amorphous InGaZnO4 of low density (5.53 g/cm³), Ga atom (bonded to 5 O; 3.92 Å from the defect) at an O vacancy holding one H (charge +1; as H on metal; the missing O was bonded to 3 In and 1 Ga; nearest metals Ga at 1.9 Å, In at 2.2 Å, In at 2.4 Å, In at 2.6 Å and Zn at 3.3 Å) / r²SCAN (remark: such values missed their lab check; a learned potential made the glass; includes a lasting rearrangement of the glass) / quadrupole coupling C_Q of ⁷¹Ga: 14.6 MHz / field-gradient asymmetry η: 0.63
amorphous Ga2O3, Ga atom (bonded to 4 O; 1.94 Å from the defect) at an O vacancy (charge 0; the missing O was bonded to 3 Ga; nearest metals Ga at 1.6 Å, Ga at 1.6 Å, Ga at 1.9 Å, Ga at 3.4 Å and Ga at 3.5 Å) / r²SCAN (remark: such values missed their lab check; a learned potential made the glass) / quadrupole coupling C_Q of ⁷¹Ga: -22.1 MHz / field-gradient asymmetry η: 0.29
amorphous InGaO_x (In/Ga = 1/5), Ga atom (bonded to 5 O at 1.87 to 2.07 Å), defect-free, quenched sample 1 / HSE06 on r²SCAN geometries (remark: such values missed their lab check; a learned potential made the glass) / quadrupole coupling C_Q of ⁷¹Ga: 12.5 MHz
a-InGaZnO (In:Ga:Zn = 3:2:1), Ga atom (bonded to 4 O at 1.81 to 1.87 Å), defect-free, quenched sample 1 / r²SCAN with semicore states (remark: such values missed their lab check; a learned potential made the glass) / quadrupole coupling C_Q of ⁷¹Ga: -16.9 MHz
amorphous In-Ga oxide (In:Ga = 1:2), Ga atom (bonded to 5 O at 1.88 to 2.11 Å), defect-free, quenched sample 2 / r²SCAN with semicore states (remark: such values missed their lab check; a learned potential made the glass) / quadrupole coupling C_Q of ⁷¹Ga: 22.9 MHz
a-InGaZnO (In:Ga:Zn = 1:4:1), Ga atom (bonded to 5 O at 1.87 to 2.02 Å), defect-free, quenched sample 2 / r²SCAN with semicore states (remark: such values missed their lab check; a learned potential made the glass) / quadrupole coupling C_Q of ⁷¹Ga: -18.3 MHz
a-InGaZnO (In:Ga:Zn = 2:1:1), Ga atom (bonded to 4 O; 3.77 Å from the defect) at an O vacancy holding one H (charge -1; as H on metal; the missing O was bonded to 3 In and 1 Zn; nearest metals Ga at 1.6 Å, In at 1.7 Å, In at 2.4 Å, Zn at 3.0 Å and In at 3.6 Å) / HSE06 on r²SCAN geometries (remark: such values missed their lab check; a learned potential made the glass; metals trap two of the electrons, and in HSE06 such forms are almost never as stable as charge +1) / quadrupole coupling C_Q of ⁷¹Ga: 19.7 MHz
a-InGaZnO (In:Ga:Zn = 3:1:1), Ga atom (neighbours O at 1.80, 1.84, 1.88 and 1.88 Å; nearest metal Zn at 2.83 Å; 2.07 Å from the defect) at an O vacancy (charge +2; the missing O was bonded to 3 In and 1 Ga; nearest metals Ga at 2.1 Å, In at 2.5 Å, In at 2.5 Å, In at 2.7 Å and In at 3.3 Å) / HSE06 on r²SCAN geometries (remark: such values missed their lab check; a learned potential made the glass) / quadrupole coupling C_Q of ⁷¹Ga: 34.0 MHz / field-gradient asymmetry η: 0.31
a-InGaZnO (In:Ga:Zn = 1:3:2), Ga atom (bonded to 4 O; 3.81 Å from the defect) at an O vacancy (charge 0; the missing O was bonded to 2 In, 1 Ga and 1 Zn; nearest metals In at 1.8 Å, In at 1.9 Å, Ga at 2.2 Å, Zn at 2.5 Å and Ga at 3.6 Å) / LAK on r²SCAN geometries (remark: such values missed their lab check; a learned potential made the glass) / quadrupole coupling C_Q of ⁷¹Ga: 9.5 MHz
amorphous In-Ga-Zn oxide (In:Ga:Zn = 4:2:3), Ga atom (bonded to 4 O at 1.80 to 1.86 Å), defect-free, quenched sample 5 / LAK on r²SCAN geometries (remark: such values missed their lab check; a learned potential made the glass) / quadrupole coupling C_Q of ⁷¹Ga: 10.0 MHz
amorphous GaZnO_x (Ga/Zn = 1/5), Ga atom (with a share of the trapped electrons; neighbours O at 1.93, 1.99, 2.01 and 2.08 Å; nearest metal Zn at 2.39 Å; 2.26 Å from the defect) at an O vacancy holding one H (charge -1; as H on metal; the missing O was bonded to 1 Ga and 3 Zn; nearest metals Zn at 1.4 Å, Zn at 1.9 Å, Zn at 2.0 Å, Ga at 2.3 Å and Zn at 3.3 Å) / HSE06 on r²SCAN geometries (remark: such values missed their lab check; a learned potential made the glass; it may ionize in a larger cell; metals trap two of the electrons, and in HSE06 such forms are almost never as stable as charge +1) / quadrupole coupling C_Q of ⁷¹Ga: -22.1 MHz / field-gradient asymmetry η: 0.59
a-InGaZnO (In:Ga:Zn = 10:1:1), Ga atom (bonded to 6 O; 3.65 Å from the defect) at an O vacancy (charge 0; the missing O was bonded to 4 In; nearest metals In at 1.7 Å, In at 2.3 Å, In at 2.6 Å, In at 2.7 Å and Ga at 3.4 Å) / HSE06 on r²SCAN geometries (remark: such values missed their lab check; a learned potential made the glass; it may ionize in a larger cell) / quadrupole coupling C_Q of ⁷¹Ga: -11.0 MHz
amorphous Ga-Zn oxide (Ga:Zn = 1:1), Ga atom (bonded to 4 O; 3.69 Å from the defect) at an O vacancy holding two H (charge 0; as two H on metals; the missing O was bonded to 2 Ga and 1 Zn; nearest metals Ga at 1.8 Å, Zn at 1.9 Å, Ga at 2.2 Å, Zn at 3.2 Å and Ga at 3.2 Å) / r²SCAN (remark: such values missed their lab check; a learned potential made the glass) / quadrupole coupling C_Q of ⁷¹Ga: -11.6 MHz / field-gradient asymmetry η: 0.04
amorphous In-Ga oxide (In:Ga = 1:1), Ga atom (bonded to 4 O at 1.82 to 1.95 Å), defect-free, quenched sample 1 / HSE06 on r²SCAN geometries (remark: such values missed their lab check; a learned potential made the glass) / quadrupole coupling C_Q of ⁷¹Ga: -26.1 MHz
a-InGaZnO (In:Ga:Zn = 2:2:1), Ga atom (bonded to 4 O; 2.58 Å from the defect) at interstitial H (charge -1; as a hydroxyl; nearest metals Ga at 2.6 Å, In at 2.6 Å, Ga at 2.6 Å, In at 2.7 Å and Ga at 3.1 Å) / LAK on r²SCAN geometries (remark: such values missed their lab check; a learned potential made the glass; it may ionize in a larger cell; metals trap two of the electrons, and in HSE06 such forms are almost never as stable as charge +1) / quadrupole coupling C_Q of ⁷¹Ga: -31.5 MHz
a-InGaZnO (In:Ga:Zn = 2:3:1), Ga atom (bonded to 4 O at 1.83 to 1.90 Å), defect-free, quenched sample 1 / LAK on r²SCAN geometries (remark: such values missed their lab check; a learned potential made the glass) / quadrupole coupling C_Q of ⁷¹Ga: 7.6 MHz